Simulation summary

Crystal & System & Functional & Remark & Result \\
\hline
dimerized Si(100)-(2×1) with one terminal Si-F bond per dimer atom & etch step (*O)(*Si)(*SiF)SiF + HF(g) → (*O)(*Si)SiF2 + *SiHF (HF breaking the Si-Si dimer bond; O inserted in one of its back bonds), supercell cross-section 1.18 nm² & RPBE//r²SCAN+rVV10 & not checked against measurements & adsorption energy of the pre-reaction complex (negative if exothermic) -0.02 eV \\
clean Ge(111)-2×2 with adatoms & reaction SiHCl3(g) → SiCl3* + H* (dissociative adsorption; SiCl3 goes to the Ge rest atom and H to the Ge adatom) at an adatom and the nearest rest atom (bare Ge and bare Ge), 1.66 nm² cell & r²SCAN+rVV10 & not checked against measurements & precursor-state adsorption energy before reaction (negative = bound) -0.41 eV; E$_{rxn}$ (product vs. separated reactants) -0.32 eV; reaction energy at the most stable site found, from separated reactants to product -0.96 eV \\
hydroxylated (101) surface of α-cristobalite SiO$_{2}$, 4.9 OH nm⁻², all single silanols & reaction CoCp(CO)2 → Co(C5H5)(CO)* + CO (neutral ligand's displacement), periodic surface cell, 1.63 nm² & RPBE//r²SCAN+rVV10 & not checked against measurements & precursor-state adsorption energy before reaction (negative = bound) 0.04 eV; overall reaction energy, from separated reactants to separated products 2.21 eV; energy change from the separated reactants to the separated products, at the energetically preferred site found 2.16 eV; reaction energy from separated reactants to adsorbed products, before desorption 2.17 eV; E$_{des}$ (product) 0.04 eV \\
β-Si$_{3}$N$_{4}$(0001) (F: 6.0 nm⁻², NH: 6.0 nm⁻²) & etch step (*N)2SiF2 + CF4(g) → (*N)SiF3 + *N(CF3) (CF4 breaking the Si-N back bond; once the site has reacted with 1 HF; the site also has a dative bond to *NH2), supercell cross-section 1.50 nm² & rev-vdW-DF2//r²SCAN+rVV10 & not checked against measurements & adsorption energy of the pre-reaction complex (negative if exothermic) -0.16 eV; energy of reaction (infinitely separated reactants to product) 0.27 eV \\